Computed values

DFT-PBEsol predicts that wurtzite-structure GaN alloyed with Sc at 16.7% cation-site occupancy, Sc atoms filling entire columns along c (relaxed lattice, Ga₄₀Sc₈N₄₈ simulation cell, single ferroelectric domain) (remark: the same calculation in r2SCAN+rVV10 missed its lab check) has a d33 of 5.6 pm/V, a d31 of -2.5 pm/V, a d15 of -3.5 pm/V and an effective piezoelectric coefficient d33,f of a clamped film along c of 3.86 pm/V. DFT-HSE06 gives Gd-doped wurtzite Al₀.₈₃Sc₀.₁₇N with Gd on 4.17% of cation sites (stress-free, Al₃₈Sc₈Gd₂N₄₈ SQS supercell, one configuration, monodomain) (remark: the same calculation in r2SCAN+rVV10 missed its lab check) a d33 of 11.0 pm/V, a d31 of -4.3 pm/V, a d15 of -3.1 pm/V and an effective piezoelectric coefficient d33,f of a clamped film along c of 7.06 pm/V.